Relaxed structures from a DFT study of an O vacancy near the interface of amorphous HfO2 on monolayer WSe2

They can include metastable forms and reference structures, such as a clean host or a free molecule. Learned potentials proposed many of the starting structures, and made any amorphous part.

A periodic cell (H8Hf50O103Se32W16, charge +1, net moment 1 μB), relaxed in r2SCAN+rVV10:
209
Lattice="13.1978 0 0 0 11.4296 0 0 0 20.1295" pbc="T T T"
Se 8.681 0.676 1.549
Se 6.996 3.526 1.536
Se 10.345 3.525 1.55
Se 8.667 6.417 1.53
Se 2.037 0.665 1.625
Se 5.335 0.699 1.606
Se 11.975 0.678 1.59
Se 0.407 3.528 1.584
Se 3.669 3.504 1.607
Se 2.038 6.402 1.601
Se 5.305 6.395 1.559
Se 11.979 6.388 1.573
Se 0.407 9.252 1.594
Se 3.666 9.294 1.615
Se 7.026 9.283 1.564
Se 10.334 9.264 1.568
W 5.357 2.609 3.25
W 8.675 2.588 3.198
W 3.677 5.428 3.241
W 7.009 5.447 3.179
W 10.314 5.438 3.206
W 5.348 8.327 3.208
W 8.671 8.316 3.214
W 11.957 8.289 3.248
W 7.029 11.181 3.232
W 10.316 11.162 3.244
W 2.031 2.569 3.28
W 11.955 2.581 3.254
W 0.39 5.433 3.255
W 2.049 8.307 3.273
W 0.398 11.145 3.286
W 3.698 11.167 3.293
Se 5.359 6.404 4.83
Se 8.652 6.393 4.848
Se 5.395 0.715 4.935
Se 8.672 0.705 4.897
Se 11.941 0.684 4.934
Se 0.38 3.543 4.936
Se 3.682 3.536 4.915
Se 7.051 3.564 4.851
Se 10.292 3.551 4.889
Se 2.031 6.388 4.909
Se 11.931 6.384 4.915
Se 0.392 9.233 4.943
Se 3.724 9.242 4.932
Se 7.013 9.259 4.879
Se 10.302 9.251 4.909
Se 2.043 0.67 4.962
H 5.931 6.565 7.007
H 2.885 5.668 7.107
O 5.446 3.494 7.256
H 8.408 7.059 7.314
H 0.363 0.311 7.544
O 3.542 6.058 7.7
O 1.009 2.095 7.761
O 10.993 2.427 7.843
O 0.063 10.844 7.763
O 6.195 6.256 7.89
Hf 5.927 1.788 8.025
O 8.327 7.752 7.984
O 2.735 9.39 8.18
O 4.12 0.875 8.35
O 7.822 1.202 8.41
O 13.079 5.001 8.518
Hf 12.705 3.119 8.606
O 1.003 7.615 8.558
Hf 5.017 4.732 8.775
O 11.887 8.613 8.886
O 10.609 6.374 8.962
Hf 2.424 1.903 9.098
Hf 2.963 7.513 9.05
Hf 0.597 9.609 9.136
O 3.188 3.842 9.207
O 5.125 8.759 9.193
Hf 9.942 8.249 9.283
Hf 3.966 10.448 9.318
Hf 9.959 1.998 9.405
Hf 12.637 6.675 9.507
Hf 6.743 7.493 9.472
O 8.749 3.683 9.574
O 5.788 2.878 9.68
O 9.838 11.203 9.743
O 2.058 0 9.806
O 8.066 9.209 9.841
Hf 7.813 11.234 9.915
O 4.426 6.418 10.066
O 0.821 2.843 10.232
O 6.546 5.353 10.238
O 11.738 1.289 10.317
O 11.26 3.599 10.32
Hf 9.86 5.168 10.543
O 1.896 6.221 10.595
O 2.291 9.048 10.59
O 8.768 7.027 10.696
Hf 7.256 3.338 11.024
O 13.035 10.523 10.951
O 8.381 1.443 11.064
O 3.163 2.125 11.133
Hf 2.29 4.274 11.063
O 13.163 7.942 11.125
O 10.477 8.96 11.194
O 11.515 6.069 11.333
O 4.26 10.767 11.358
Hf 11.145 11.054 11.392
O 6.393 7.864 11.572
O 7.026 10.509 11.685
Hf 12.588 2.601 11.825
Hf 1.678 10.994 11.849
Hf 5.268 6.084 11.908
O 8.806 4.361 12.083
Hf 1.764 7.71 12.105
Hf 8.435 8.722 12.07
O 6.279 1.888 12.273
O 3.763 4.752 12.296
Hf 4.38 1.273 12.423
O 0.799 4.215 12.375
O 3.832 7.824 12.476
O 6.278 4.405 12.587
Hf 11.704 7.635 12.625
Hf 5.271 9.376 12.629
O 0.742 1.231 12.66
O 11.249 1.196 12.782
O 9.354 10.654 12.867
Hf 7.625 0.514 13.142
O 1.358 9.469 13.147
O 11.73 3.691 13.333
O 2.935 0.167 13.364
O 0.449 7.023 13.526
O 9.746 8.038 13.483
O 11.905 9.514 13.637
O 5.585 11.304 13.637
O 7.144 8.939 13.704
O 8.546 2.251 13.77
O 3.678 2.506 13.944
Hf 7.862 4.235 13.936
Hf 13.18 5.032 14.137
O 7.986 6.239 14.09
O 11.427 6.193 14.123
O 5.256 6.333 14.053
Hf 10.51 2.385 14.28
Hf 4.343 4.356 14.404
Hf 1.872 1.545 14.474
O 2.737 5.571 14.579
O 4.798 9.005 14.647
O 0.655 3.115 14.828
Hf 10.231 10.033 14.781
O 6.28 3.896 15.107
O 9.603 4.254 15.141
Hf 6.647 7.547 15.111
Hf 0.338 9.42 15.054
O 7.693 11.347 15.115
Hf 9.751 6.495 15.164
O 10.181 0.647 15.324
Hf 3.503 7.276 15.262
O 1.223 11.241 15.441
Hf 5.624 10.735 15.583
O 2.036 8.567 15.758
O 10.153 8.356 15.931
O 11.925 10.331 15.995
O 11.494 2.59 16.111
O 13.135 5.189 16.149
O 7.958 6.825 16.449
O 5.199 7.086 16.414
O 2.288 2.083 16.462
O 4.244 3.963 16.501
O 6.684 9.343 16.602
O 6.071 1.135 16.652
O 12.866 8.025 16.831
O 4.008 11.072 16.821
Hf 8.314 0.771 16.949
O 8.142 2.851 16.884
Hf 0.236 3.217 16.903
Hf 6.212 3.4 17.096
O 10.228 5.832 17.084
O 2.951 6.584 17.083
Hf 11.398 0.57 17.158
O 9.616 10.595 17.19
Hf 10.096 3.724 17.278
Hf 1.95 0.155 17.414
O 0.087 1.192 17.6
Hf 1.677 8.008 17.828
Hf 10.805 8.896 17.802
Hf 12.371 6.12 17.915
O 9.973 1.681 18.014
Hf 3.221 3.129 18.069
O 6.447 5.143 18.069
O 11.908 4.092 18.177
Hf 4.736 6.491 18.247
Hf 8.161 6.435 18.344
O 1.381 9.954 18.302
Hf 5.084 0.511 18.435
O 1.427 3.786 18.351
O 7.314 0.061 18.553
O 8.871 8.366 18.605
Hf 7.092 9.44 18.567
O 5.227 2.588 18.671
O 11.765 10.526 18.694
O 3.112 1.145 18.784
O 9.011 4.58 18.933
O 0.805 6.62 18.881
O 11.267 7.399 18.947
O 6.46 7.506 18.917
O 3.597 8.102 18.923
H 12.711 10.398 18.902
O 3.629 4.973 19.137
H 4.099 8.934 19.15
H 2.706 5.287 19.231
O 5.263 10.095 19.162
H 8.498 3.994 19.507

A periodic cell (H8Hf50O103Se32W16, charge +2), relaxed in r2SCAN+rVV10:
209
Lattice="13.1978 0 0 0 11.4296 0 0 0 20.1295" pbc="T T T"
Se 8.676 0.688 1.535
Se 6.995 3.543 1.52
Se 10.343 3.541 1.542
Se 5.297 6.409 1.547
Se 8.662 6.432 1.521
Se 2.023 0.681 1.603
Se 5.331 0.716 1.59
Se 11.965 0.695 1.579
Se 0.397 3.545 1.573
Se 3.659 3.522 1.593
Se 2.029 6.414 1.585
Se 11.971 6.4 1.566
Se 0.395 9.265 1.575
Se 3.657 9.305 1.593
Se 7.02 9.299 1.556
Se 10.326 9.279 1.559
W 5.351 2.628 3.229
W 8.674 2.599 3.183
W 11.95 2.596 3.245
W 0.386 5.449 3.247
W 3.668 5.446 3.229
W 7.003 5.464 3.166
W 10.307 5.452 3.201
W 5.339 8.342 3.193
W 8.664 8.33 3.205
W 11.949 8.303 3.236
W 7.025 11.198 3.222
W 10.307 11.177 3.233
W 2.021 2.582 3.262
W 2.039 8.321 3.25
W 0.389 11.158 3.268
W 3.685 11.182 3.266
Se 7.053 3.575 4.827
Se 5.353 6.419 4.818
Se 8.642 6.41 4.844
Se 2.036 0.681 4.939
Se 5.376 0.733 4.915
Se 8.666 0.721 4.887
Se 11.937 0.694 4.922
Se 3.671 3.549 4.894
Se 0.377 3.557 4.926
Se 10.286 3.562 4.881
Se 2.028 6.412 4.899
Se 11.926 6.4 4.906
Se 0.386 9.246 4.924
Se 3.71 9.262 4.903
Se 7.002 9.275 4.866
Se 10.296 9.265 4.899
H 6.026 6.596 6.952
O 5.507 3.607 7.196
H 2.821 5.222 7.23
H 8.284 7.18 7.343
H 0.386 0.175 7.556
O 3.465 5.817 7.64
O 1.008 2.023 7.767
O 0.175 10.693 7.806
Hf 5.764 1.781 7.857
O 10.947 2.351 7.917
O 6.082 6.453 7.913
O 8.262 7.839 8.052
O 3.492 8.945 8.061
O 7.384 0.784 8.262
O 4.102 0.755 8.396
O 13.098 4.915 8.51
O 0.886 7.652 8.475
Hf 12.695 3.023 8.599
Hf 5.043 4.74 8.711
O 10.569 6.24 8.945
Hf 2.808 7.306 8.883
O 11.769 8.546 8.907
Hf 2.414 1.86 9.12
O 3.234 3.79 9.227
Hf 0.338 9.513 9.312
O 5.844 9.762 9.26
Hf 6.537 7.892 9.39
Hf 9.889 8.099 9.381
Hf 3.828 10.338 9.37
Hf 9.986 1.992 9.55
Hf 12.584 6.567 9.463
O 5.775 2.76 9.577
O 8.729 3.666 9.582
O 9.773 11.242 9.828
O 2.02 11.4 9.818
O 4.58 6.91 9.928
Hf 7.722 11.126 9.902
O 8.208 9.151 10.016
O 0.815 2.792 10.225
O 11.772 1.247 10.348
O 6.351 5.209 10.26
O 11.259 3.55 10.377
O 2.282 9.006 10.365
O 1.929 6.155 10.535
Hf 9.854 5.107 10.591
O 8.239 1.442 10.917
O 8.917 6.95 10.89
Hf 7.152 3.33 10.994
O 13.189 7.942 11.026
Hf 2.286 4.211 11.072
O 12.994 10.517 11.054
O 3.128 2.075 11.157
O 11.584 6.049 11.291
O 10.536 8.953 11.253
O 4.192 10.725 11.405
O 6.424 7.915 11.517
Hf 11.081 11.041 11.457
O 6.995 10.529 11.732
Hf 12.591 2.576 11.855
Hf 5.274 6.144 11.855
Hf 1.675 11.046 11.893
Hf 1.8 7.72 12.025
O 8.751 4.284 12.07
Hf 8.47 8.69 12.138
O 3.775 4.831 12.196
O 6.256 1.906 12.315
O 0.811 4.155 12.384
O 3.839 7.857 12.43
Hf 4.372 1.261 12.463
O 6.234 4.431 12.636
Hf 11.736 7.635 12.605
O 0.728 1.219 12.705
Hf 5.284 9.394 12.67
O 11.218 1.206 12.796
O 9.352 10.655 12.894
O 1.405 9.444 13.085
Hf 7.609 0.513 13.178
O 11.72 3.692 13.334
O 2.928 0.184 13.416
O 0.501 6.951 13.393
O 9.8 8.074 13.555
O 7.152 8.936 13.721
O 11.96 9.483 13.676
O 5.566 11.314 13.672
O 8.549 2.24 13.772
O 3.673 2.555 13.915
Hf 7.872 4.245 13.925
O 5.295 6.394 13.985
Hf 13.182 5.022 14.123
O 11.453 6.208 14.101
O 8.027 6.255 14.079
Hf 10.501 2.393 14.312
Hf 4.424 4.379 14.359
Hf 1.883 1.575 14.519
O 2.805 5.563 14.544
O 4.804 9.014 14.666
O 0.635 3.112 14.839
Hf 10.27 10.015 14.824
O 6.32 3.934 15.132
O 9.613 4.261 15.138
Hf 6.672 7.544 15.125
Hf 0.355 9.438 15.098
O 7.669 11.358 15.137
Hf 9.781 6.497 15.18
Hf 3.521 7.275 15.245
O 10.183 0.646 15.34
O 1.231 11.261 15.465
Hf 5.611 10.74 15.626
O 2.078 8.587 15.728
O 10.194 8.349 15.987
O 11.942 10.351 16.021
O 11.49 2.598 16.133
O 13.144 5.201 16.128
O 5.219 7.024 16.384
O 2.303 2.101 16.47
O 4.273 3.963 16.479
O 7.987 6.824 16.46
O 6.673 9.337 16.625
O 6.069 1.155 16.677
O 12.94 8.034 16.779
O 8.157 2.861 16.89
Hf 0.235 3.237 16.921
O 4.007 11.09 16.853
Hf 8.312 0.787 16.966
Hf 6.225 3.413 17.11
O 10.258 5.828 17.084
O 2.961 6.59 17.063
Hf 11.402 0.587 17.181
O 9.606 10.604 17.194
Hf 10.106 3.737 17.3
Hf 1.951 0.178 17.445
O 0.092 1.215 17.618
Hf 1.699 8.023 17.809
Hf 12.394 6.146 17.89
Hf 10.752 8.92 17.868
O 9.975 1.688 18.038
Hf 3.239 3.16 18.062
O 6.456 5.154 18.088
O 11.928 4.116 18.181
Hf 4.737 6.499 18.239
O 1.442 3.817 18.343
O 1.384 9.965 18.299
Hf 8.148 6.44 18.365
Hf 5.087 0.543 18.468
O 7.315 0.073 18.568
O 8.86 8.38 18.644
Hf 7.075 9.456 18.597
O 5.232 2.619 18.688
O 11.757 10.544 18.716
O 3.116 1.182 18.797
O 9.016 4.595 18.943
O 0.82 6.644 18.866
O 11.29 7.408 18.94
O 6.453 7.516 18.916
O 3.619 8.123 18.89
H 12.701 10.405 18.927
O 3.633 4.996 19.135
H 4.114 8.953 19.138
H 2.709 5.307 19.234
O 5.255 10.115 19.177
H 8.513 4.01 19.528

A periodic cell (H8Hf50O103Se32W16), relaxed in r2SCAN+rVV10:
209
Lattice="13.1978 0 0 0 11.4296 0 0 0 20.1295" pbc="T T T"
Se 5.264 0.711 1.378
Se 6.911 3.506 1.536
Se 10.283 3.496 1.537
Se 5.235 6.401 1.534
Se 8.597 6.397 1.484
Se 10.286 9.239 1.542
Se 1.993 0.625 1.639
Se 8.589 0.626 1.569
Se 11.916 0.67 1.566
Se 0.353 3.499 1.576
Se 3.629 3.482 1.627
Se 11.915 6.35 1.559
Se 1.979 6.367 1.587
Se 0.335 9.221 1.564
Se 3.583 9.314 1.622
Se 6.972 9.313 1.573
W 5.293 2.411 3.23
W 8.619 2.563 3.174
W 11.896 2.559 3.246
W 0.337 5.401 3.246
W 10.231 5.415 3.187
W 3.638 5.451 3.236
W 6.937 5.482 3.155
W 1.947 8.271 3.247
W 5.277 8.316 3.185
W 8.651 8.27 3.184
W 11.893 8.26 3.225
W 10.293 11.115 3.224
W 6.778 11.274 3.215
W 1.962 2.546 3.273
W 0.298 11.099 3.265
W 3.797 11.244 3.254
Se 8.585 0.657 4.848
Se 6.974 3.533 4.788
Se 5.31 6.42 4.831
Se 8.581 6.379 4.85
Se 6.96 9.281 4.823
Se 2.01 0.615 4.909
Se 11.88 0.663 4.936
Se 0.322 3.514 4.935
Se 3.646 3.507 4.881
Se 10.216 3.525 4.87
Se 1.974 6.37 4.908
Se 11.861 6.353 4.891
Se 0.319 9.198 4.923
Se 10.246 9.22 4.891
Se 3.648 9.268 4.875
Se 5.339 0.734 5.136
H 6.056 6.627 6.969
H 2.968 5.34 7.052
O 5.544 3.663 7.218
H 8.309 7.257 7.319
H 0.47 0.139 7.49
O 3.529 5.862 7.646
Hf 5.804 1.811 7.801
O 1.049 2.002 7.768
O 0.258 10.681 7.812
O 10.925 2.407 7.891
O 6.13 6.486 7.93
O 8.297 7.878 8.066
O 3.512 8.98 8.086
O 7.422 0.85 8.3
O 4.165 0.79 8.446
O 0.912 7.638 8.482
Hf 12.712 2.964 8.578
O 13.096 4.876 8.563
Hf 5.084 4.767 8.73
Hf 2.844 7.321 8.878
O 11.792 8.555 8.905
O 10.587 6.251 8.963
Hf 2.463 1.886 9.115
O 3.263 3.82 9.223
Hf 0.364 9.498 9.307
O 5.886 9.788 9.275
Hf 6.576 7.91 9.405
Hf 9.918 8.113 9.39
Hf 3.867 10.371 9.386
Hf 9.988 2.034 9.527
Hf 12.606 6.551 9.465
O 5.802 2.821 9.583
O 8.735 3.702 9.594
O 2.072 0.007 9.848
O 9.789 11.286 9.8
O 4.608 6.952 9.946
Hf 7.727 11.155 9.912
O 8.247 9.184 10.035
O 11.863 1.279 10.194
O 0.862 2.813 10.211
O 6.402 5.271 10.282
O 11.247 3.557 10.389
O 2.296 9.03 10.382
O 1.972 6.172 10.531
Hf 9.864 5.125 10.614
O 8.249 1.465 10.925
O 8.951 6.981 10.912
Hf 7.156 3.345 10.997
O 0.018 7.938 11.024
O 13 10.522 11.038
Hf 2.326 4.227 11.06
O 3.177 2.123 11.165
O 11.611 6.049 11.3
O 10.576 8.985 11.262
O 4.244 10.737 11.42
Hf 11.096 11.091 11.377
O 6.462 7.946 11.543
Hf 12.623 2.608 11.792
O 7.019 10.553 11.756
Hf 5.312 6.176 11.871
Hf 1.674 11.035 11.894
Hf 1.838 7.725 12.027
O 8.769 4.301 12.096
O 3.81 4.86 12.19
Hf 8.509 8.734 12.153
O 6.279 1.923 12.348
O 0.843 4.162 12.368
Hf 4.391 1.272 12.471
O 3.875 7.877 12.459
O 11.149 1.313 12.595
O 6.249 4.45 12.645
Hf 11.775 7.643 12.608
O 0.705 1.211 12.684
Hf 5.329 9.42 12.694
O 9.383 10.665 12.891
O 1.435 9.432 13.077
Hf 7.635 0.53 13.213
O 11.744 3.715 13.293
O 2.929 0.197 13.4
O 0.526 6.945 13.378
O 9.837 8.093 13.572
O 12.033 9.436 13.742
O 5.58 11.329 13.702
O 8.59 2.248 13.798
O 7.213 8.967 13.754
O 3.674 2.564 13.918
Hf 7.881 4.249 13.944
O 5.335 6.411 14.009
Hf 0.003 5.022 14.101
O 11.47 6.213 14.102
O 8.043 6.26 14.12
Hf 10.552 2.405 14.254
Hf 4.427 4.387 14.346
Hf 1.867 1.572 14.507
O 2.82 5.588 14.509
O 4.871 9.026 14.681
O 0.606 3.088 14.807
Hf 10.334 9.954 14.826
O 10.579 0.561 15.084
O 6.314 3.902 15.127
O 9.622 4.264 15.145
O 7.668 0.05 15.18
Hf 9.803 6.491 15.203
Hf 3.569 7.294 15.226
Hf 6.702 7.578 15.166
Hf 0.402 9.369 15.158
O 1.191 11.278 15.444
O 2.231 8.68 15.713
Hf 5.608 10.771 15.671
O 10.189 8.313 16.047
O 11.463 2.619 16.115
O 13.152 5.154 16.095
O 11.975 10.162 16.194
O 5.237 7.061 16.409
O 2.278 2.114 16.452
O 4.253 3.994 16.473
O 7.991 6.821 16.509
O 13.172 7.837 16.581
O 6.672 9.382 16.677
O 6.046 1.165 16.765
O 3.977 11.124 16.836
O 8.121 2.877 16.923
Hf 0.211 3.224 16.908
O 9.573 10.673 16.949
O 2.972 6.557 17.017
Hf 11.411 0.583 17.059
Hf 8.235 0.798 17.085
Hf 6.188 3.41 17.115
O 10.287 5.82 17.084
Hf 10.095 3.746 17.288
Hf 1.929 0.16 17.417
O 0.066 1.2 17.588
Hf 12.418 6.17 17.81
Hf 1.729 7.984 17.785
Hf 10.571 9.013 17.932
O 9.961 1.654 17.956
Hf 3.194 3.169 18.053
O 6.432 5.147 18.096
O 11.921 4.125 18.152
Hf 4.699 6.456 18.237
O 1.362 9.927 18.202
O 1.399 3.81 18.337
Hf 8.082 6.43 18.422
Hf 5.018 0.575 18.549
O 7.287 0.044 18.662
O 5.168 2.656 18.686
O 8.777 8.418 18.689
Hf 6.939 9.44 18.705
O 3.056 1.193 18.784
O 0.818 6.624 18.839
O 11.391 7.539 18.815
O 11.492 10.682 18.769
O 9.002 4.603 18.933
O 6.391 7.486 18.944
O 3.592 8.056 18.914
O 3.58 4.982 19.139
O 5.123 10.095 19.133
H 4.056 8.899 19.177
H 12.347 10.588 19.213
H 2.667 5.301 19.296
H 8.556 4.03 19.577

A periodic cell (H8Hf50O103Se32W16), relaxed in r2SCAN+rVV10:
209
Lattice="13.1978 0 0 0 11.4296 0 0 0 20.1295" pbc="T T T"
Se 8.658 0.649 1.546
Se 6.974 3.501 1.529
Se 10.32 3.498 1.546
Se 8.644 6.391 1.526
Se 2.012 0.639 1.619
Se 5.312 0.672 1.595
Se 11.951 0.653 1.589
Se 0.382 3.501 1.581
Se 3.645 3.476 1.6
Se 2.015 6.375 1.596
Se 5.283 6.369 1.552
Se 11.955 6.362 1.568
Se 0.383 9.227 1.59
Se 10.31 9.238 1.565
Se 3.642 9.267 1.608
Se 7.003 9.255 1.558
W 5.334 2.58 3.241
W 8.649 2.563 3.194
W 3.655 5.4 3.234
W 6.985 5.42 3.174
W 10.291 5.411 3.202
W 5.325 8.299 3.201
W 8.646 8.289 3.21
W 11.934 8.262 3.243
W 10.292 11.136 3.241
W 7.002 11.153 3.226
W 2.009 2.543 3.276
W 11.931 2.556 3.252
W 0.368 5.406 3.25
W 2.026 8.279 3.266
W 0.375 11.119 3.283
W 3.675 11.141 3.284
Se 7.023 3.537 4.848
Se 5.335 6.375 4.825
Se 8.627 6.365 4.844
Se 5.369 0.686 4.923
Se 8.643 0.678 4.893
Se 11.918 0.658 4.933
Se 0.359 3.517 4.933
Se 3.665 3.509 4.913
Se 10.266 3.524 4.886
Se 2.01 6.36 4.904
Se 11.909 6.357 4.911
Se 0.37 9.207 4.939
Se 3.699 9.216 4.925
Se 6.987 9.232 4.875
Se 10.279 9.224 4.905
Se 2.022 0.644 4.957
H 5.802 6.708 7.05
H 2.808 5.722 7.184
O 5.452 3.451 7.264
H 8.501 7.034 7.317
H 0.393 0.366 7.532
O 3.527 6.111 7.7
O 0.147 10.87 7.702
O 0.974 2.087 7.769
O 10.992 2.49 7.826
O 6.124 6.346 7.888
O 8.413 7.727 7.986
Hf 5.975 1.745 8.111
O 2.853 9.409 8.202
O 4.098 0.936 8.325
O 7.936 1.32 8.462
O 13.108 5.038 8.498
O 1.055 7.685 8.542
Hf 12.706 3.158 8.62
Hf 5.002 4.728 8.723
O 11.949 8.654 8.907
O 10.693 6.403 9.02
Hf 2.419 1.89 9.09
O 3.181 3.807 9.136
Hf 3 7.545 9.119
Hf 0.663 9.668 9.111
Hf 10.02 8.271 9.299
Hf 4.117 10.49 9.3
Hf 9.941 2.007 9.36
O 5.044 8.573 9.354
Hf 6.847 7.494 9.475
O 8.777 3.733 9.594
Hf 12.747 6.7 9.556
O 5.81 2.952 9.709
O 9.864 11.236 9.707
O 8.111 9.219 9.839
O 2.106 11.406 9.795
Hf 7.78 11.229 9.898
O 0.858 2.913 10.232
O 6.512 5.499 10.177
O 4.1 6.081 10.205
O 11.775 1.335 10.264
O 11.304 3.636 10.325
Hf 9.926 5.184 10.581
O 1.648 6.245 10.601
O 2.249 9.036 10.624
O 8.802 7.042 10.71
O 13.063 10.577 10.926
Hf 7.306 3.326 11.018
Hf 2.363 4.365 10.998
O 8.38 1.443 11.09
O 3.188 2.116 11.117
O 13.124 8.019 11.195
O 10.493 8.987 11.208
Hf 11.166 11.105 11.334
O 11.571 6.067 11.391
O 4.26 10.758 11.357
O 6.402 7.847 11.584
O 7.038 10.5 11.679
Hf 12.646 2.643 11.809
Hf 1.714 10.994 11.83
Hf 5.242 6.073 11.889
O 8.859 4.351 12.107
Hf 1.725 7.736 12.134
Hf 8.45 8.744 12.067
O 6.292 1.918 12.306
Hf 4.393 1.289 12.419
O 0.879 4.234 12.38
O 3.763 4.692 12.378
O 6.338 4.447 12.515
O 3.824 7.808 12.453
Hf 5.274 9.366 12.602
O 0.764 1.242 12.657
O 11.256 1.236 12.73
Hf 11.699 7.651 12.656
O 9.363 10.662 12.873
Hf 7.638 0.522 13.126
O 1.368 9.496 13.166
O 11.787 3.705 13.342
O 2.954 0.167 13.36
O 9.739 8.043 13.495
O 0.439 7.091 13.604
O 5.601 11.297 13.618
O 7.149 8.94 13.706
O 11.907 9.522 13.67
O 8.561 2.249 13.788
Hf 7.851 4.225 13.925
O 3.692 2.48 13.979
Hf 0.037 5.045 14.134
O 7.981 6.226 14.092
O 5.23 6.309 14.06
Hf 10.535 2.398 14.249
O 11.441 6.19 14.151
Hf 4.281 4.36 14.424
Hf 1.877 1.531 14.465
O 2.675 5.595 14.592
O 4.794 8.998 14.625
O 0.692 3.128 14.839
Hf 10.227 10.033 14.781
O 6.241 3.877 15.07
O 9.607 4.256 15.136
Hf 6.638 7.534 15.085
Hf 0.336 9.4 15.06
O 7.706 11.35 15.109
Hf 9.752 6.489 15.156
O 10.233 0.649 15.288
Hf 3.494 7.287 15.264
O 1.216 11.24 15.443
Hf 5.629 10.732 15.557
O 2.057 8.592 15.783
O 10.159 8.347 15.934
O 11.927 10.302 16.035
O 11.506 2.597 16.099
O 13.151 5.187 16.157
O 7.948 6.836 16.438
O 5.193 7.102 16.411
O 2.291 2.077 16.477
O 4.224 3.983 16.526
O 6.068 1.134 16.634
O 6.679 9.343 16.588
O 12.888 8.011 16.828
O 4.011 11.067 16.806
Hf 8.307 0.775 16.936
O 8.131 2.858 16.868
Hf 0.243 3.218 16.9
Hf 11.402 0.577 17.135
Hf 6.197 3.393 17.067
O 10.208 5.835 17.092
O 2.95 6.581 17.085
O 9.611 10.601 17.154
Hf 10.095 3.724 17.258
Hf 1.947 0.145 17.408
O 0.087 1.188 17.601
Hf 1.682 8.006 17.839
Hf 10.811 8.908 17.789
Hf 12.374 6.122 17.907
O 9.967 1.682 17.99
O 6.451 5.134 18.046
Hf 3.215 3.116 18.084
O 11.901 4.096 18.169
Hf 4.74 6.476 18.234
Hf 8.171 6.429 18.322
O 1.387 9.951 18.318
Hf 5.083 0.5 18.416
O 1.421 3.772 18.37
O 7.312 0.054 18.536
Hf 7.089 9.428 18.544
O 8.873 8.369 18.594
O 5.231 2.576 18.656
O 11.731 10.551 18.709
O 3.117 1.126 18.788
O 9.007 4.569 18.924
O 0.803 6.614 18.887
O 11.276 7.413 18.936
O 6.464 7.495 18.906
O 3.607 8.086 18.93
H 12.672 10.431 18.938
O 3.629 4.968 19.143
H 2.707 5.285 19.237
H 4.111 8.918 19.151
O 5.265 10.086 19.154
H 8.478 3.981 19.48
